Computed values

At the LAK with a full core hole on r²SCAN geometries level, an O atom (neighbours Ga at 1.87 Å (which has 4 O), Ga at 1.89 Å (5 O), In at 2.02 Å (5 O)) in amorphous In-Ga oxide (In:Ga = 1:1) (defect-free, quenched sample 3, 1 eV broadening, energy scale calibrated to ZnO's measured peak) (remark: not checked against measurements; a learned potential made the glass) shows a X-ray absorption cross-section σ at O K-edge peak 1 of 5 of 0.91 Mb, an O K-edge XAS peak cross-section (peak 2 of 5) of 0.93 Mb, an oxygen K-edge X-ray absorption cross section at peak 3 of 5 of 0.73 Mb, an O K-edge XAS intensity at the top of peak 4 of 5 (as a cross section) of 0.36 Mb and an O K-edge XAS intensity at the top of peak 5 of 5 (as a cross section) of 0.38 Mb. At the HSE06 on r²SCAN geometries level, an O atom (bonded to 1 In and 3 Zn; 3.37 Å from the defect) at an O vacancy (charge 0; the missing O was bonded to 1 In, 1 Ga and 1 Zn; nearest metals Ga at 1.6 Å, Zn at 1.8 Å, In at 2.0 Å, Zn at 3.4 Å and Ga at 3.5 Å) in amorphous InGaZnO_x (In/Ga/Zn molar ratio 1/2/1) (remark: such values missed their lab check; a learned potential made the glass) shows a ¹⁷O QCC (C_Q) of -1.49 MHz. According to r²SCAN+rVV10, atomic N adsorbed on aminated monoclinic HfO2(001), with 3.8 bridging NH2 and 3.8 bridging OH per nm² (θ = 0.95 nm⁻²) (remark: the surface is metastable, as it has a lower form; at best metastable, as a reacted form is lower in r2SCAN+rVV10; a bond of the surface opens) has a total Bader charge summed over the adsorbate atoms, net of nuclear charge of -0.59 e, an adsorption-induced vacuum level shift of 0.10 eV and an adsorbate magnetic moment, Hirshfeld spin analysis, magnitude of 0.53 μ_B. At the harmonic transition-state theory on r²SCAN+rVV10//rev-vdW-DF2 level, the loss of one H atom from adsorbed AlH2Cl to the Al/Rh-terminated RhAl(110) surface, leaving AlHCl* and H* (remark: the same calculation in rev-vdW-DF2 missed its lab check on barriers; an earlier saddle may be higher) shows a log10(k1/s⁻¹), forward step, T = 200 °C of 12.9, a log10(k1/s⁻¹), forward step, T = 300 °C of 12.9, a log10(k1/s⁻¹), forward step, T = 400 °C of 12.9 and a reactive sticking coefficient at 300 °C (log10) of 0.0.